[mBEEF] Cs2BaF4 (space group I4/mmm): average volume per atom = 28 Å³ per atom
[r2SCAN+D3(BJ)] C4H6Te2 (space group Fdd2): average volume per atom = 15 Å³ per atom
[r²SCAN] Mg6SiGe3 (space group Imma): average volume per atom = 19 Å³ per atom
[PBEsol] Fe2CeBaO6 (space group P4/mmm) (remark: doubtful): average volume per atom = 11 Å³ per atom